Computed values

crystal  space group  case  theory  ¹⁴N isotropic hyperfine coupling constant [MHz]  ¹⁴N anisotropic hyperfine constant b (A∥ = a + 2b) [MHz]  quadrupolar coupling constant C_Q for nitrogen-14 [MHz]  Voronoi atomic spin population ρ [electrons]
wurtzite aluminum nitride  P6₃mc  calcium–magnesium defect pair (Ca_Al–Mg_Al), charge -1, spin 1/2, about Cs symmetry, nucleus: N with 2 Al at 1.86 Å, 1 Mg at 2.08 Å and 1 Ca at 2.19 Å, with the most spin  PBEsol on HSE06 geometries  15.0  27.5  4.01  0.591